Computed values

1. Y5RuAu4 (space group P4/mmm): r2SCAN heat of formation -0.8 eV atom⁻¹
2. CuRh$_2$Ti$_3$ (space group P4/mmm): r2SCAN ρλ product along the least favorable axis 59.8 ×10⁻¹⁶ Ω m²
3. PbCmV$_2$O$_8$ (space group I-4m2): r2SCAN E$_{form}$ (SOC) -2.489 eV atom⁻¹
4. MnBaF$_6$ (space group R-3m): r²SCAN+U Pugh ratio (K/G) 2.20, longitudinal sound velocity v$_L$ 4.55 km s⁻¹, shear wave velocity 2.42 km s⁻¹, average elastic wave velocity v$_m$ 2.71 km s⁻¹, Debye temperature θ$_D$ 336 K, minimum lattice thermal conductivity κ$_{min}$ 0.91 W/m-K
5. ordered Hf$_{0.25}$Zr$_{0.75}$Mo$_2$ (space group R3m): r2SCAN average interband ε₂ between 800 and 2500 nm 38
6. Na2UMoO6 (space group P21/c): r²SCAN+U EFG V$_{zz}$ (Na) -0.65 ×10²¹ V/m², EFG asymmetry parameter η at the Na site 0.41, magnitude of the Na quadrupole coupling constant 1.62 MHz, highest ν$_{NQR}$(Na) 0.833 MHz, EFG V$_{zz}$ (Mo) -6.52 ×10²¹ V/m², EFG asymmetry parameter η at the Mo site 0.17
7. Ga$_5$CoGd (space group P4/mmm): r2SCAN heat of formation -0.4 eV atom⁻¹
8. C$_{22}$H$_{32}$CoN$_2$O$_{10}$ (space group P1): r²SCAN+rVV10 heat of formation -0.4 eV atom⁻¹
9. Al$_4$Cu$_3$NiY$_2$ (space group P-4m2): r2SCAN volume 17 Å^3/atom
10. Ru$_3$Sc$_2$Si (space group P6$_3$/mmc): r2SCAN ρλ product along the least favorable axis 18.3 ×10⁻¹⁶ Ω m², spin polarization P of the electric current -30 %
11. K3ScTe3 (space group C2/m): HSE06 calculated VBM–CBM gap 2.6 eV
12. AlMg$_{14}$Ca (space group Amm2): r2SCAN volume 23 Å^3/atom
13. Re4Ge7 (space group P-4c2): r2SCAN r2SCAN gap without SOC 0.87 eV
14. Sn$_2$Ca$_3$ (space group P4$_3$2$_1$2): r²SCAN + spin-orbit coupling VB spin splitting 23 meV, CB spin splitting 2 meV
15. Ca8Rh2Pd (space group Cm): r2SCAN average Ca Bader charge 1.12 e, average Rh Bader charge -3.24 e, average Pd Bader charge -2.50 e
16. UPbRb$_2$Se$_4$ (space group P2/m): r²SCAN+rVV10 separation of the two highest valence bands in the VBM spin channel 0.29 eV